First-principles data

## amorphous In-Ga-Zn oxide (In:Ga:Zn = 4:2:3), O atom (bonded to 2 In and 2 Ga; 2.85 Å from the defect) at an O vacancy holding one H (charge -1; as H on metal; the missing O was bonded to 3 In and 1 Zn; nearest metals In at 2.2 Å, In at 2.2 Å, Zn at 2.3 Å, In at 2.3 Å and Ga at 3.2 Å)
LAK on r2SCAN geometries results
remark: such values missed their lab check; a learned potential made the glass; it may ionize in a larger cell; metals trap two of the electrons, and in HSE06 such forms are almost never as stable as charge +1
C_Q (e²qQ/h) of ¹⁷O: 2.89 MHz

## beta-gallium sesquioxide (C2/m, no. 12), N$_\text{O}$, charge 0, spin 1/2, on the O site with 3 Ga at a mean 1.87 Å, about Cs symmetry, nucleus: Ga with 3 O at 1.84 to 1.87 Å and 1 N at 1.88 Å, 1.88 Å from the atom with the most spin, mean of 2 alike
DD-PBE0 on HSE06 geometries results
remark: the isotropic part lacks core polarization
isotropic hyperfine parameter a(⁶⁹Ga): -126 MHz
⁶⁹Ga anisotropic hyperfine parameter b (A∥ = a + 2b): 3.05 MHz

## atomic C adsorbed on Si-terminated C49-TiSi2(021) (axes a < c < b)
r2SCAN+rVV10//rev-vdW-DF2 results
remark: the same calculation in rev-vdW-DF2 missed its lab check
E$_{f}$ (vs. CH$_{4}$(g), H$_{2}$(g)): 1.38 eV

## β-Si3N4(0001) with 6.0 NH2 and 6.0 NH per nm², etch step (*N)2(*NH)SiF + PF5(g) → (*N)2SiF2···*NH(PF4) (PF5 adding across the Si-N back bond (to *NH)), 1.50 nm² cell
rev-vdW-DF2//r2SCAN+rVV10 results
remark: not checked against measurements
energy change on adsorption of the intact reactant (negative if bound): -0.40 eV